Simulation summary

Q: What does optB86b-vdW on r2SCAN geometries give for Ca migration by the vacancy mechanism in MoSi2 (I4/mmm) (on Si's site, paired with a vacancy of Si) (remark: the same calculation in r2SCAN missed its lab check; may not be converged with the cell's size)?
A: The extrinsic diffusion activation energy (fixed vacancy concentration) is 0.31 eV.

Task: estimate the r2SCAN meta-GGA result for Cr migration by the vacancy mechanism in WC (P-6m2) (on W's site, paired with a vacancy of W) (remark: this method missed its lab check).
Answer: extrinsic diffusion activation energy (fixed vacancy concentration) 3.63 eV